DFT results

As4SeTi4Zn [I4/mmm], (001) facet, 5.1 Å film / PBEsol / mean distance to the closest neighbouring atom 2.506 Å / z_max − z_min of the slab's atomic positions 3.029 Å / shortest interatomic distance d_min 2.474 Å
lithium silver fluoride Li2AgF6 [P42/mnm], (100) facet, 9.5 Å film / PBEsol / mean distance to the closest neighbouring atom 1.891 Å / z_max − z_min of the slab's atomic positions 9.178 Å / shortest interatomic distance d_min 1.788 Å
hexagonal copper(II) sulfide, (0001) facet, 13.7 Å film / PBE / mean distance to the closest neighbouring atom 2.226 Å / z_max − z_min of the slab's atomic positions 10.98 Å / shortest interatomic distance d_min 2.193 Å
vanadium tantalum carbide VTaC2 [R-3m], (10-10) facet, 5.3 Å film / PBE / mean distance to the closest neighbouring atom 1.969 Å / z_max − z_min of the slab's atomic positions 4.248 Å / shortest interatomic distance d_min 1.895 Å
bcc iron [Im-3m], (110) facet, 4.0 Å film / PBE / mean distance to the closest neighbouring atom 2.435 Å / z_max − z_min of the slab's atomic positions 1.977 Å / shortest interatomic distance d_min 2.435 Å
lanthanum palladium arsenide LaPd2As2 [I4/mmm], (100) facet, 6.5 Å film / PBE / mean distance to the closest neighbouring atom 2.650 Å / z_max − z_min of the slab's atomic positions 4.680 Å / shortest interatomic distance d_min 2.487 Å
indium aluminum nitride InAlN2 [I-42d], (110) facet, 6.6 Å film / LDA / mean distance to the closest neighbouring atom 1.886 Å / z_max − z_min of the slab's atomic positions 5.248 Å / shortest interatomic distance d_min 1.787 Å
HfZr2N3 [I4/mmm], (001) surface, 13.7 Å film / PBE / mean distance to the closest neighbouring atom 2.234 Å / z_max − z_min of the slab's atomic positions 11.50 Å / shortest interatomic distance d_min 2.146 Å
AsGa3Sb2 [Imm2], (010) facet, 19.3 Å film / PBE / mean distance to the closest neighbouring atom 2.563 Å / z_max − z_min of the slab's atomic positions 17.65 Å / shortest interatomic distance d_min 2.473 Å
In [I4/mmm], (101) surface, 13.5 Å film / PBEsol / mean distance to the closest neighbouring atom 3.262 Å / z_max − z_min of the slab's atomic positions 10.71 Å
SiO2 (silica) [I-4], (110) facet, 12.5 Å film / PBE / mean distance to the closest neighbouring atom 1.606 Å / z_max − z_min of the slab's atomic positions 11.99 Å / shortest interatomic distance d_min 1.527 Å
copper indium fluoride CuInF4 [C2/m], (100) facet, 10.3 Å film / PBEsol / mean distance to the closest neighbouring atom 2.026 Å / z_max − z_min of the slab's atomic positions 9.226 Å / shortest interatomic distance d_min 1.855 Å